[r2SCAN+rVV10] amorphous InGaZnO4 bearing 6.9 OH groups per square nanometer, Cl atom (bonded to Hf; accepting an H bond from O; Cl-Hf 2.54 Å; one of 3 alike) of intact adsorbed HfCl4, coverage 0.86 × 10¹⁴ cm⁻² (remark: one small patch, and a learned potential made the glass; the surface is metastable, as it has a lower form; a bond of the surface opens): hydrogen-bond length from H to its acceptor (accepted from O) = 2.50 Å, height above the adsorbate-free surface's top heavy atom = -1.3 Å